Ca (Im-3m) by GGA-PBE => net magnetization 0.0 Bohr magnetons per atom
cubic Mn3ZnN (Pm-3m) by GGA-PBE => net magnetization 0.0 Bohr magnetons per atom
orthorhombic LiMnS2 (Pnnm) by r²SCAN => net magnetization 0.0 Bohr magnetons per atom
orthorhombic RbPS3 (C222_1) by HSEsol => net magnetization 0.0 Bohr magnetons per atom
triclinic C4H10TeS2Br4 (P1) by r2SCAN+D4 => net magnetization 0.0 Bohr magnetons per atom
CsCl-type YbMg by r²SCAN => net magnetization 0.0 Bohr magnetons per atom
KBaNb2O6 (P4/mmm) by GGA-PBE => net magnetization 0.0 Bohr magnetons per atom
trigonal CaLu2O2F4 (P-3m1) by HSE => net magnetization 0.0 Bohr magnetons per atom
monoclinic Ca2Mn2Si2C (C2/m) by r²SCAN => net magnetization 0.0 Bohr magnetons per atom
CsRbSn2O3 (R-3m) by r2SCAN+rVV10 => net magnetization 0.0 Bohr magnetons per atom
orthorhombic H2Si3O5 (Ama2) by r²SCAN => net magnetization 0.0 Bohr magnetons per atom
triclinic Co3Sb2O6 (P-1) by r2SCAN+U (remark: the magnetic order is undecided) => net magnetization 0.3 Bohr magnetons per atom
BaPtSn (P213) by r²SCAN => net magnetization 0.0 Bohr magnetons per atom
orthorhombic Hf2NiPt (Pmn2_1) by r²SCAN => net magnetization 0.0 Bohr magnetons per atom
orthorhombic Zn(OH)2 (Pmn2_1) by r2SCAN+rVV10 => net magnetization 0.0 Bohr magnetons per atom
rhombohedral Li6LaSb3 (R-3m) by r2SCAN+D4 => net magnetization 0.0 Bohr magnetons per atom
monoclinic ThTeSe2 (P2_1/m) by r2SCAN+rVV10 => net magnetization 0.0 Bohr magnetons per atom
orthorhombic VCl2 (Pnn2) by r2SCAN+U+rVV10 => net magnetization 0.0 Bohr magnetons per atom
rhombohedral La2ZnAl3 (R-3m) by r²SCAN => net magnetization 0.0 Bohr magnetons per atom
monoclinic UTiO5 (P2_1) by r2SCAN+rVV10 => net magnetization 0.0 Bohr magnetons per atom
BeInAlTe4 (I-4) by HSE => net magnetization 0.0 Bohr magnetons per atom
trigonal NaScTiF6 (P-31c) by r²SCAN (remark: the magnetic order is undecided) => net magnetization 0.2 Bohr magnetons per atom
orthorhombic CsNaSiAs2 (Cmme) by GGA-PBE => net magnetization 0.0 Bohr magnetons per atom
FeRhO4 (I41md) by r2SCAN+U => net magnetization 0.5 Bohr magnetons per atom
triclinic RbNbO3 (P-1) by GGA-PBE => net magnetization 0.0 Bohr magnetons per atom
cubic Li2ZnGe (F-43m) by r²SCAN => net magnetization 0.0 Bohr magnetons per atom
tetragonal DyRu2Si2 (I4/mmm) by GGA-PBE (remark: 4f moments left out) => net magnetization 0.0 Bohr magnetons per atom
quadruple perovskite SrCu3Fe4O12 (Im-3) by r2SCAN+U => net magnetization 0.0 Bohr magnetons per atom
monoclinic LiNi3AlO5 (Cm) by r²SCAN => net magnetization 0.0 Bohr magnetons per atom
tetragonal Na2AgTaSe4 (P-42m) by r2SCAN+rVV10 => net magnetization 0.0 Bohr magnetons per atom
trigonal Ca3SbBr6 (P-3m1) by r2SCAN+rVV10 => net magnetization 0.0 Bohr magnetons per atom
monoclinic CH3SI (P2_1) by rev-vdW-DF2 => net magnetization 0.0 Bohr magnetons per atom